Computed values

With rev-vdW-DF2, we obtain for splitting of CH3N(CH)CH2* into co-products CH3NCH2* and CH* on the (111) face of platinum a TS C···N distance (bond cleavage) of 2.37 angstrom, a magnitude of the imaginary frequency at the transition state in the rigid-slab approximation of 214 cm⁻¹, a total net Bader charge of the adsorbed species in the TS geometry of -0.13 e and a ZPE correction to Ea,fwd of -0.14 eV.